First-principles data

Calculations on SnGe4O9 [C2] with r2SCAN yield a vibrational free energy F_vib at T = 50 K of 74 meV per atom, a vibrational free energy F_vib at T = 100 K of 72 meV per atom, a vibrational free energy F_vib at T = 200 K of 62 meV per atom, a vibrational free energy F_vib at T = 298 K of 46 meV per atom, a vibrational free energy F_vib at T = 600 K of -39 meV per atom and a vibrational free energy F_vib at T = 1000 K of -206 meV per atom.

Calculations on Ba2Sc2(B2O5)(BO3)2 [C2/c] with r2SCAN yield a vibrational free energy F_vib at T = 50 K of 94 meV per atom, a vibrational free energy F_vib at T = 100 K of 92 meV per atom, a vibrational free energy F_vib at T = 200 K of 83 meV per atom, a vibrational free energy F_vib at T = 298 K of 68 meV per atom, a vibrational free energy F_vib at T = 600 K of -10 meV per atom and a vibrational free energy F_vib at T = 1000 K of -164 meV per atom.

With r²SCAN+rVV10, we obtain for monoclinic TeOF2 [P2_1] a vibrational free energy F_vib at T = 50 K of 55 meV per atom, a vibrational free energy F_vib at T = 100 K of 52 meV per atom, a vibrational free energy F_vib at T = 200 K of 38 meV per atom, a vibrational free energy F_vib at T = 298 K of 15 meV per atom, a vibrational free energy F_vib at T = 600 K of -92 meV per atom and a vibrational free energy F_vib at T = 1000 K of -290 meV per atom.

Calculations on tetragonal AgCu2NbSe4 [P-42m] with r²SCAN+rVV10 yield a vibrational free energy F_vib at T = 50 K of 28 meV per atom, a vibrational free energy F_vib at T = 100 K of 23 meV per atom, a vibrational free energy F_vib at T = 200 K of 1 meV per atom, a vibrational free energy F_vib at T = 298 K of -33 meV per atom, a vibrational free energy F_vib at T = 600 K of -178 meV per atom and a vibrational free energy F_vib at T = 1000 K of -429 meV per atom.

With r2SCAN, we obtain for Gd2S3-type Sc2O3 [Pnma] a vibrational free energy F_vib at T = 50 K of 68 meV per atom, a vibrational free energy F_vib at T = 100 K of 67 meV per atom, a vibrational free energy F_vib at T = 200 K of 61 meV per atom, a vibrational free energy F_vib at T = 298 K of 47 meV per atom, a vibrational free energy F_vib at T = 600 K of -31 meV per atom and a vibrational free energy F_vib at T = 1000 K of -189 meV per atom.

With r2SCAN, we obtain for τ-boride Ta2Ni21B6 a vibrational free energy F_vib at T = 50 K of 51 meV per atom, a vibrational free energy F_vib at T = 100 K of 49 meV per atom, a vibrational free energy F_vib at T = 200 K of 38 meV per atom, a vibrational free energy F_vib at T = 298 K of 17 meV per atom, a vibrational free energy F_vib at T = 600 K of -84 meV per atom and a vibrational free energy F_vib at T = 1000 K of -275 meV per atom.

With r2SCAN, we obtain for monoclinic KYP4O12 [C2/c] a vibrational free energy F_vib at T = 50 K of 95 meV per atom, a vibrational free energy F_vib at T = 100 K of 93 meV per atom, a vibrational free energy F_vib at T = 200 K of 85 meV per atom, a vibrational free energy F_vib at T = 298 K of 70 meV per atom, a vibrational free energy F_vib at T = 600 K of -5 meV per atom and a vibrational free energy F_vib at T = 1000 K of -156 meV per atom.

Calculations on rhombohedral LaGaO3 [R-3c] with r2SCAN yield a vibrational free energy F_vib at T = 50 K of 58 meV per atom, a vibrational free energy F_vib at T = 100 K of 56 meV per atom, a vibrational free energy F_vib at T = 200 K of 46 meV per atom, a vibrational free energy F_vib at T = 298 K of 27 meV per atom, a vibrational free energy F_vib at T = 600 K of -68 meV per atom and a vibrational free energy F_vib at T = 1000 K of -251 meV per atom.

With r2SCAN, we obtain for monoclinic Ba(ClO3)2·H2O [C2/c] a vibrational free energy F_vib at T = 50 K of 112 meV per atom, a vibrational free energy F_vib at T = 100 K of 109 meV per atom, a vibrational free energy F_vib at T = 200 K of 96 meV per atom, a vibrational free energy F_vib at T = 298 K of 77 meV per atom, a vibrational free energy F_vib at T = 600 K of -14 meV per atom and a vibrational free energy F_vib at T = 1000 K of -185 meV per atom.

Calculations on K2NiF4-type Cs2CdCl4 with r²SCAN+rVV10 yield a vibrational free energy F_vib at T = 50 K of 18 meV per atom, a vibrational free energy F_vib at T = 100 K of 10 meV per atom, a vibrational free energy F_vib at T = 200 K of -20 meV per atom, a vibrational free energy F_vib at T = 298 K of -62 meV per atom, a vibrational free energy F_vib at T = 600 K of -235 meV per atom and a vibrational free energy F_vib at T = 1000 K of -524 meV per atom.

Calculations on rhombohedral Ag6TaF12 [R-3] with r2SCAN yield a vibrational free energy F_vib at T = 50 K of 34 meV per atom, a vibrational free energy F_vib at T = 100 K of 28 meV per atom, a vibrational free energy F_vib at T = 200 K of 4 meV per atom, a vibrational free energy F_vib at T = 298 K of -30 meV per atom, a vibrational free energy F_vib at T = 600 K of -175 meV per atom and a vibrational free energy F_vib at T = 1000 K of -426 meV per atom.

With r2SCAN, we obtain for tetragonal LaSF [P4/nmm] a vibrational free energy F_vib at T = 50 K of 36 meV per atom, a vibrational free energy F_vib at T = 100 K of 34 meV per atom, a vibrational free energy F_vib at T = 200 K of 18 meV per atom, a vibrational free energy F_vib at T = 298 K of -7 meV per atom, a vibrational free energy F_vib at T = 600 K of -128 meV per atom and a vibrational free energy F_vib at T = 1000 K of -347 meV per atom.

Calculations on rhombohedral Li7SbO6 [R3] with r2SCAN yield a vibrational free energy F_vib at T = 50 K of 78 meV per atom, a vibrational free energy F_vib at T = 100 K of 77 meV per atom, a vibrational free energy F_vib at T = 200 K of 72 meV per atom, a vibrational free energy F_vib at T = 298 K of 61 meV per atom, a vibrational free energy F_vib at T = 600 K of -7 meV per atom and a vibrational free energy F_vib at T = 1000 K of -152 meV per atom.

Calculations on monoclinic BaSeO3 [P2_1/m] with r2SCAN yield a vibrational free energy F_vib at T = 50 K of 56 meV per atom, a vibrational free energy F_vib at T = 100 K of 53 meV per atom, a vibrational free energy F_vib at T = 200 K of 37 meV per atom, a vibrational free energy F_vib at T = 298 K of 13 meV per atom, a vibrational free energy F_vib at T = 600 K of -98 meV per atom and a vibrational free energy F_vib at T = 1000 K of -301 meV per atom.

Calculations on ThCr2Si2-type LaCo2P2 with r2SCAN yield a vibrational free energy F_vib at T = 50 K of 43 meV per atom, a vibrational free energy F_vib at T = 100 K of 40 meV per atom, a vibrational free energy F_vib at T = 200 K of 26 meV per atom, a vibrational free energy F_vib at T = 298 K of 2 meV per atom, a vibrational free energy F_vib at T = 600 K of -111 meV per atom and a vibrational free energy F_vib at T = 1000 K of -320 meV per atom.

With r2SCAN, we obtain for tetragonal Rb3Nb(O2)4 [I-42m] a vibrational free energy F_vib at T = 50 K of 57 meV per atom, a vibrational free energy F_vib at T = 100 K of 53 meV per atom, a vibrational free energy F_vib at T = 200 K of 36 meV per atom, a vibrational free energy F_vib at T = 298 K of 11 meV per atom, a vibrational free energy F_vib at T = 600 K of -103 meV per atom and a vibrational free energy F_vib at T = 1000 K of -310 meV per atom.